Calculated properties

[r²SCAN] Nb3VW4 (space group P4/mmm): Nb 4d orbital occupancy per atom = 4.3, normalized first moment of the occupied Nb 4d projected density of states about EF = -2.17 eV, V 3d orbital occupancy per atom = 3.9, normalized first moment of the occupied V 3d projected density of states about EF = -1.51 eV, W 5d orbital occupancy per atom = 5.0, normalized first moment of the occupied W 5d projected density of states about EF = -2.04 eV